Computed values

Formula & Space group & Case & Method & Result \\
\hline
NbTaAl & Imma, no. 74 & - & PBEsol+DMFT & maximum dynamically screened moment of a d shell in the paramagnetic state 0.106 μ_B; largest instantaneous d-shell moment m_inst 1.758 μ_B; m*/m_band 1.082 \\
BaRh2GeAs & I4mm, no. 107 & biaxially strained by -1.5% in the (001) plane & PBEsol+DMFT & maximum dynamically screened moment of a d shell in the paramagnetic state 0.000 μ_B; largest instantaneous d-shell moment m_inst 1.190 μ_B; m*/m_band 1.049 \\
TiCo4Ga & F-43m, no. 216 & - & PBEsol+DMFT & maximum dynamically screened moment of a d shell in the paramagnetic state 0.380 μ_B; largest instantaneous d-shell moment m_inst 1.618 μ_B; m*/m_band 1.637 \\
TiSiC2 & P3m1, no. 156 & 12 GPa & PBEsol+DMFT & maximum dynamically screened moment of a d shell in the paramagnetic state 0.000 μ_B; largest instantaneous d-shell moment m_inst 1.467 μ_B \\
YV2Ga2 & I4/mmm, no. 139 & - & PBEsol+DMFT & maximum dynamically screened moment of a d shell in the paramagnetic state 0.638 μ_B; largest instantaneous d-shell moment m_inst 2.042 μ_B; m*/m_band 1.568 \\
Fe3Co2Ni & P2/m, no. 10 & - & PBEsol+DMFT & maximum dynamically screened moment of a d shell in the paramagnetic state 2.191 μ_B; largest instantaneous d-shell moment m_inst 2.554 μ_B \\
Ta2WRh & Fm-3m, no. 225 & - & PBEsol+DMFT & maximum dynamically screened moment of a d shell in the paramagnetic state 0.119 μ_B; largest instantaneous d-shell moment m_inst 1.278 μ_B; m*/m_band 1.055 \\
MnCdSe2 & R-3m, no. 166 & fixed MnHgSe2 cell & PBEsol+DMFT & maximum dynamically screened moment of a d shell in the paramagnetic state 3.340 μ_B; largest instantaneous d-shell moment m_inst 3.567 μ_B \\
Ti6Mn4CoPd & I4/mmm & - & PBEsol+DMFT & maximum dynamically screened moment of a d shell in the paramagnetic state 0.253 μ_B; largest instantaneous d-shell moment m_inst 1.863 μ_B; m*/m_band 1.327 \\
Mo2Si3C5 & R3m, no. 160 & -1.5% strain applied along the [0001] axis & PBEsol+DMFT & maximum dynamically screened moment of a d shell in the paramagnetic state 0.193 μ_B; largest instantaneous d-shell moment m_inst 1.750 μ_B; m*/m_band 1.131 \\
D022 WNi3 & - & 5 GPa & PBEsol+DMFT & maximum dynamically screened moment of a d shell in the paramagnetic state 0.052 μ_B; largest instantaneous d-shell moment m_inst 1.048 μ_B; m*/m_band 1.164 \\
MoPt3 & I4/mmm, no. 139 & - & PBEsol+DMFT & maximum dynamically screened moment of a d shell in the paramagnetic state 0.278 μ_B; largest instantaneous d-shell moment m_inst 1.822 μ_B; m*/m_band 1.146 \\